H$_{5}$MgRb$_{3}$ (I4/mcm) by r²SCAN → second-order elastic constant C$_{11}$ 24.5 GPa, second-order elastic constant C$_{12}$ 6.2 GPa, second-order elastic constant C$_{13}$ 9.6 GPa, second-order elastic constant C$_{33}$ 28.2 GPa, second-order elastic constant C$_{44}$ 12.3 GPa, second-order elastic constant C$_{66}$ 9.9 GPa
Li$_{2}$NpSe$_{4}$Sn (P2/m) by HSE06 → calculated smallest valence-to-conduction band separation at the same k-point 0.64 eV